Calculated properties

transition-state theory on r2SCAN+rVV10 predicts that dichlorobis(cyclopentadienyl)hafnium adsorbed on bare (110) face of tungsten (supercell area 1.13 nm², p_gas = 10 Pa) (remark: the adsorbed molecule has a nearly broken bond) has a log10 of the equilibrium fractional coverage by the intact molecule, ignoring reactions (250 °C) of 0.0.
transition-state theory on ωB97M-V//r2SCAN+rVV10 gives Mo(CO)6 adsorbed on a full inhibitor layer of butylphosphonic acid (bound by BuPO3H2 + OH* → PC4H10O3* + H2O; 3.4 per nm²) on amorphous SiO2 with 4.1 OH per nm² (1.45 nm² cell, gas at 10 Pa) (remark: not checked against measurements; one patch of a glass that a learned potential made; the slab has a lower form; with estimated vibrations) a log10 of the equilibrium fractional coverage by the intact molecule, ignoring reactions (250 °C) of -5.8.
transition-state theory on HSE06-D3(BJ)//r2SCAN+rVV10 predicts that dicarbonyl(methylcyclopentadienyl)(nitrosyl)molybdenum adsorbed on a full inhibitor layer of aniline (bound by aniline + OH* → C6H6N* + H2O; 4.5 per nm²), less one molecule per cell, on amorphous Al2O3 with 7.2 OH per nm² (1.11 nm² cell, gas at 10 Pa) (remark: not checked against measurements; one patch of a glass that a learned potential made; the slab has a lower form; with estimated vibrations) has a log10 of the equilibrium fractional coverage by the intact molecule, ignoring reactions (250 °C) of -8.3.
transition-state theory on rev-vdW-DF2//r2SCAN+rVV10 predicts that (cyclopentadienyl)tris(dimethylamido)hafnium adsorbed on a full inhibitor layer of butylamine (bound by BuNH2 → C4H11N*; 1.7 per nm²) on non-crystalline Si3N4 with 4.3 surface NH2 and 4.3 surface NH per square nanometer (supercell area 1.16 nm², p_gas = 10 Pa) (remark: not checked against measurements; one patch of a glass that a learned potential made; the slab has a lower form; with estimated vibrations) has a log10 of the equilibrium fractional coverage by the intact molecule, ignoring reactions (250 °C) of -7.0.
transition-state theory on optB88-vdW//r2SCAN+rVV10 predicts that tetrakis(dimethylamido)hafnium adsorbed on a full inhibitor layer of 1,2,4-triazole (bound by triazole → C2H2N3* + ½ H2; 5.4 per nm²), less one molecule per cell, on bare (111) face of copper (supercell area 1.48 nm², p_gas = 10 Pa) (remark: not checked against measurements; a better pose may have been missed; the inhibitors move aside, over an unknown barrier; with estimated vibrations) has a log10 of the equilibrium fractional coverage by the intact molecule, ignoring reactions (250 °C) of -3.3.
transition-state theory on HSE06-D3(BJ)//r2SCAN+rVV10 predicts that (cyclopentadienyl)tris(dimethylamido)hafnium adsorbed on a full inhibitor layer of isopropanol (bound by iPrOH + OH* → C3H7O* + H2O; 5.0 per nm²), less one molecule per cell, on amorphous HfO2 with 6.7 OH per 100 Å² of surface (supercell area 1.19 nm², p_gas = 10 Pa) (remark: not checked against measurements; one patch of a glass that a learned potential made; with estimated vibrations) has a log10 of the equilibrium fractional coverage by the intact molecule, ignoring reactions (250 °C) of -8.9.
transition-state theory on optB88-vdW//r2SCAN+rVV10 predicts that bis(ethylcyclopentadienyl)ruthenium adsorbed on Ru(0001) with 1 ML of H in fcc hollow sites (supercell area 1.01 nm², p_gas = 10 Pa) (remark: not checked against measurements; another reaction may be faster) has a log10 of the equilibrium fractional coverage by the intact molecule, ignoring reactions (250 °C) of -3.1.
transition-state theory on optB88-vdW//r2SCAN+rVV10 predicts that MoCl5 adsorbed on a full inhibitor layer of CF3COOH (bound by CF3COOH → C2O2F3* + ½ H2; 5.6 per nm²) on clean (100) surface of TiN (supercell area 1.78 nm², p_gas = 10 Pa) (remark: not checked against measurements; with estimated vibrations) has a log10 of the equilibrium fractional coverage by the intact molecule, ignoring reactions (400 °C) of -10.3.
transition-state theory on rev-vdW-DF2//r2SCAN+rVV10 predicts that RuO4 adsorbed on 4H-SiC(0001) with each outermost Si atom capped by a single OH (supercell area 0.98 nm², p_gas = 10 Pa) (remark: not checked against measurements; an electron probably moves on adsorption; on the hexagonally stacked one of this polytype's two terraces) has a log10 of the equilibrium fractional coverage by the intact molecule, ignoring reactions (250 °C) of -9.3.
transition-state theory on rev-vdW-DF2//r2SCAN+rVV10 gives TaCl5 adsorbed on a full inhibitor layer of aniline (bound by aniline → C6H6N* + ½ H2; 2.6 per nm²), less one molecule per cell, on bare (110) face of molybdenum (supercell area 1.54 nm², p_gas = 10 Pa) (remark: not checked against measurements; with estimated vibrations) a log10 of the equilibrium fractional coverage by the intact molecule, ignoring reactions (400 °C) of 0.0.
transition-state theory on r2SCAN+rVV10 predicts that MoO2Cl2 adsorbed on a full inhibitor layer of ethanol (bound by EtOH + OH* → C2H5O* + H2O; 4.1 per nm²), less one molecule per cell, on amorphous TiO2 with 4.1 OH per 100 Å² of surface (supercell area 1.46 nm², p_gas = 10 Pa) (remark: not checked against measurements; one patch of a glass that a learned potential made; with estimated vibrations) has a log10 of the equilibrium fractional coverage by the intact molecule, ignoring reactions (400 °C) of -2.7.